Calculated properties

With r2SCAN, we obtain for a Zn atom (bonded to 3 O; to 4 O without the defect; 2.99 Å from the defect) at interstitial H (charge -1; as a hydroxyl; nearest metals Ga at 2.4 Å, Zn at 2.5 Å, Ga at 2.6 Å, Zn at 2.6 Å and Zn at 3.0 Å) in amorphous InGaZnO4 of low density (5.24 g/cm³) (remark: such values missed their lab check; a learned potential made the glass; metals trap two of the electrons, and in HSE06 such forms are almost never as stable as charge +1; includes a lasting rearrangement of the glass) a quadrupole coupling C_Q of ⁶⁷Zn of -13.2 MHz and a field-gradient asymmetry η of 0.49.